| Formula | System | Functional | Remark | Result |
|---|---|---|---|---|
| cleavage of AlI3* into AlI2* and I* on the (111) face of Al/Sc-terminated Al3Sc predosed with 2.5 Me-amd per square nanometre | 2.03 nm² cell, Me-amd: N,N'-dimethylacetamidinate | r²SCAN+rVV10//rev-vdW-DF2 | the same calculation in rev-vdW-DF2 missed its lab check on clean surfaces' barriers; an adsorbed state may be short-lived; it may split as it lands | activation barrier from the adsorbed reactant 0.11 eV |
| reaction H2* → 2 H* on Ru/Si-terminated CsCl-type RuSi(110) precovered with 6.2 P per nm² | A = 0.97 nm² | r²SCAN+rVV10//rev-vdW-DF2 | the same calculation in rev-vdW-DF2 missed its lab check on clean surfaces' barriers | activation barrier from the adsorbed reactant 0.67 eV; reverse activation barrier from the separately adsorbed products 0.79 eV; energy of the transition state relative to the gas-phase reactant 0.59 eV |